DFT results

[r²SCAN] Ti4InC2S (P-6m2): formation energy = -1.15 eV per atom
[LDA] Ti₃Nb₃Pt₂ intermetallic (Pmm2): formation energy = -0.59 eV per atom
[r2SCAN+SOC] Sn₇Si₅C₂ (R3m): formation energy = 0.58 eV per atom
[BEEF-vdW] Ba3SrNb2O9 (P-3m1): formation energy = -3.02 eV per atom